Computed values

WMoO6 in R3m, electrons | r2SCAN with spin–orbit coupling | 900 K Seebeck coefficient when doped to 1e+18 carriers per cubic centimeter -764 uV/K | 900 K Seebeck coefficient when doped to 1e+19 carriers per cubic centimeter -566 uV/K | 900 K Seebeck coefficient when doped to 1e+20 carriers per cubic centimeter -370 uV/K | 900 K Seebeck coefficient when doped to 1e+21 carriers per cubic centimeter -191 uV/K
cubic BAs, hole transport | HSE06 with spin–orbit coupling | 900 K Seebeck coefficient when doped to 1e+18 carriers per cubic centimeter 610 uV/K | 900 K Seebeck coefficient when doped to 1e+19 carriers per cubic centimeter 413 uV/K | 900 K Seebeck coefficient when doped to 1e+20 carriers per cubic centimeter 229 uV/K | 900 K Seebeck coefficient when doped to 1e+21 carriers per cubic centimeter 89 uV/K
matlockite-type SrClF in P4/nmm, holes | HSE06 with spin–orbit coupling | 900 K Seebeck coefficient when doped to 1e+18 carriers per cubic centimeter 878 uV/K | 900 K Seebeck coefficient when doped to 1e+19 carriers per cubic centimeter 680 uV/K | 900 K Seebeck coefficient when doped to 1e+20 carriers per cubic centimeter 482 uV/K | 900 K Seebeck coefficient when doped to 1e+21 carriers per cubic centimeter 287 uV/K
Ru₃Hf₂Sb₂ in R3m, no. 160, hole transport | r2SCAN with spin–orbit coupling (remark: The undoped crystal's own electrons and holes change the coefficient by 10 μV/K or more up to 10¹⁸ per cm³ at 600 K and up to 10¹⁹ at 900 K, and the second set's often at heavier doping and lower temperature too. Those values hang on the gap, and on giving electrons and holes the same relaxation time. HSE06 gives these bands a gap of 1.05 eV) | 900 K Seebeck coefficient when doped to 1e+18 carriers per cubic centimeter 341 uV/K | 900 K Seebeck coefficient when doped to 1e+19 carriers per cubic centimeter 358 uV/K | 900 K Seebeck coefficient when doped to 1e+20 carriers per cubic centimeter 239 uV/K | 900 K Seebeck coefficient when doped to 1e+21 carriers per cubic centimeter 90 uV/K